DFT results

the gas-phase dissociative electron attachment e⁻ + SiMe(NH2) → Si(NH2) + CH3⁻ by ωB97M-V//ωB97X-D3(BJ) (remark: not checked against measurements) → thermochemical threshold energy at 0 K 3.12 eV
fcc Ir(111)/TiN(001)/fcc Ir(111) junction with 4 atomic layers of rock-salt TiN, layers named in order from the bottom, domain matching 16:11:16 in surface cells, strain within 2.4%, close-packed rows offset in azimuth by 4° then 4° relative to the preceding layer, two leads crystallographically aligned by PBEsol (remark: the same calculation in r2SCAN missed its lab check; an idealized interface; a lower structure may exist) → work of adhesion (between the TiN and the upper Ir) 2.11 J/m²
Bi at the fcc Au Σ7 (321)[-111] symmetric tilt GB, one impurity atom per 0.95 nm² by RPBE (remark: the same calculation in r2SCAN missed its lab check) → segregation energy from a substitutional site in bulk Au (negative if bound) (most stable site) -0.49 eV
OH-terminated α-cristobalite SiO2(101), 4.9 single SiOH/nm², reaction O-MoCl4* + SiH4 → O-MoHCl3* + SiH3Cl (ligand swap with a co-reactant; following O-H* + MoCl5 → O-MoCl4* + HCl; the grafted Mo is bonded to one O of the surface), 1.63 nm² slab cell by HSE06-D3(BJ)//r2SCAN+rVV10 (remark: not checked against measurements) → activation barrier (from the adsorbed state) 0.58 eV, transition-state energy (relative to the separated reactants) 0.40 eV, reverse barrier (from the adsorbed products) 0.88 eV, overall barrier (largest rise from any state to a later one, desorption included) 0.58 eV
Cl/Al3Ti(110) adlayer system with atomic Cl on the Al termination, simulation cell of 1.4 nm² in the surface plane by RPBE//rev-vdW-DF2 (remark: not checked against measurements; the surface itself rearranges; at best metastable in rev-vdW-DF2; may be far too high, as forms that rebuild the surface were set aside) → mean formation energy per adsorbate (8.6 per nm², against Cl2(g)) -1.86 eV
OH-terminated amorphous HfO2 (6.7 OH nm⁻²), reaction O-[C3H7Cl2Si]* + Hf(NMe2)4 → O-Hf(NMe2)3* + [C3H7Cl2Si]NMe2* (Hf(NMe2)4 = tetrakis(dimethylamido)hafnium) at a full inhibitor layer of trichloro(propyl)silane (bound by Si(nPr)Cl3 + H* → SiC3H7Cl2* + HCl; 2.5 per nm²), less one molecule per cell,, 1.19 nm² supercell, gas pressure 10 Pa by transition-state theory on rev-vdW-DF2//r2SCAN+rVV10 (remark: not checked against measurements; a by-product's leaving isn't counted; a higher saddle may lie on the way; an unconfirmed saddle; one patch of a glass that a learned potential made; the product can fall back, so it assumes a further step that takes 1 s; with estimated vibrations) → log10 of the net rate per site in s⁻¹, ignoring competing reactions (150 °C) -13.9, log10 of the net rate per site in s⁻¹, ignoring competing reactions (250 °C) -15.2, log10 of the net rate per site in s⁻¹, ignoring competing reactions (350 °C) -16.1
a-InGaZnO4 obtained at a quenching rate of 3 K ps⁻¹, In atom (neighbours O at 2.06, 2.09, 2.22, 2.23, 2.26 and 2.26 Å; nearest metal Ga at 3.02 Å; 2.8 Å from the defect) at interstitial H (charge +1; as a hydroxyl; nearest metals Ga at 2.5 Å, Zn at 2.7 Å, Zn at 2.7 Å, In at 2.8 Å and Zn at 2.8 Å) by r2SCAN ΔSCF (remark: not checked against measurements; a learned potential made the glass; without the cell's charged background, about 0.2 eV higher per unit of positive charge) → core-level In 3d binding-energy shift (relative to its element's mean in the defect-free film) 0.05 eV
gas-phase dissociative ionization e⁻ + PMe2(SMe) → PMe2⁺ + SMe + 2 e⁻ by ωB97M-V//ωB97X-D3(BJ) (remark: not checked against measurements) → thermochemical threshold energy at 0 K 10.64 eV
CH2NH adspecies on the Si-terminated (011) surface of IrSi (cell axes b < a < c) by rev-vdW-DF2 (remark: this method missed its lab check) → adsorption energy (negative if bound) -1.70 eV, formation energy (against CH4(g), NH3(g) and H2(g)) 0.71 eV
H interstitial near the amorphous HfO2/amorphous InGaZn4O7 interface, 4.7 Å deep in the amorphous HfO2 measured from interface #1, number of bonds: 1 to O for charge +1 e, 3 to Hf for charge -1 e by HSE06 (remark: one site in one model; this method missed its lab check) → effective correlation energy U (charge 0) -5.48 eV
gaseous PH2(SMe), name: (methanethiolato)phosphine by CCSD(T)//ωB97X-D3(BJ) (remark: not checked against measurements; the ion is at best metastable) → adiabatic electron affinity -0.19 eV, anion vertical detachment energy 1.07 eV
SiCl2SiCl3 on the Si-terminated tetragonal MoSi2(112) surface at an initial O coverage of 9.7 atoms/nm², simulation cell of 1.24 nm² in the surface plane by rev-vdW-DF2 (remark: the surface itself rearranges; the layer rearranges into a lower form than its reference; the layer has a lower arrangement that the search missed; the search may have missed a lower arrangement of the layer; may include a further rebuilding of the surface) → shortest bond from adsorbate Si to surface Si 2.41 Å, longest Cl-Si bond length within the adsorbate 2.08 Å, Si-Si bond length within the adsorbate 2.35 Å
amorphous phase of In-Ga-Zn-O with 2:1:2 cation stoichiometry, Zn atom (bonded to 4 O; 3.47 Å from the defect) at an O vacancy holding two H (charge 0; as two H on metals; the missing O was bonded to 2 In and 2 Zn; nearest metals In at 2.2 Å, In at 2.2 Å, Zn at 2.6 Å, Zn at 3.1 Å and In at 3.7 Å) by HSE06 on r2SCAN geometries (remark: such values missed their lab check; a learned potential made the glass) → quadrupole coupling C_Q of ⁶⁷Zn -24.4 MHz
Cu substituting for Ni at the Σ3 (112)[1-10] symmetric tilt grain boundary in CsCl-type NiAl, substituting on the most compressed Ni site, one solute atom per 0.80 nm² by r2SCAN (remark: not checked against measurements) → segregation energy from a substitutional site in bulk NiAl (negative if bound) 0.08 eV
(Mo_WV_Se) pair in suspended monolayer 2H-WSe2 by HSE06 (remark: a lower bound, as the guest's own compounds aren't counted; not checked against measurements) → formation energy when neutral (W-rich, with Mo from bcc Mo) 1.59 eV, formation energy when neutral (Se-rich, with Mo from bcc Mo) 0.62 eV
hydrogenated amorphous silicon carbonitride (SiCN:H) with 21% H (modelled as Si46N32C26H28), reaction Si-H + H2O → Si-OH + H2 of one molecule with one Si-H bond, at one 1.48 Å bond picked as typical, with the attacked Si bonded to 1 H, 1 N and 2 C, and the leaving H to 1 Si by rev-vdW-DF2 on r2SCAN+rVV10 geometries (remark: barely checked against measurements; the glass is a bond-switching model; this glass's gap and easiest reactions may be those of defects; probably about 0.2 eV too low, to judge by coupled cluster on molecules) → transition-state energy (relative to the free gas and the empty glass) 1.27 eV, activation barrier (from the molecule's lowest state beside the bond) 1.73 eV